Computed values

LaTaN2F2(110) (Cmc21, no. 36), film 3.7 angstroms in thickness
functional: PBE
electron affinity χ: 2.89 eV

InGaS3(001) (C2/m, no. 12), film 14.0 angstroms in thickness
functional: r²SCAN
electron affinity χ: 5.71 eV